gaseous Co(O2CH), name: (formato)cobalt by ωB97X-D3(BJ) -> vibrational zero-point energy 0.634 eV, lowest harmonic vibrational frequency 253 cm⁻¹, max. harmonic vib. freq. 3058 cm⁻¹
gaseous OsS2, name: osmium disulfide by ωB97X-D3(BJ) -> vibrational zero-point energy 0.082 eV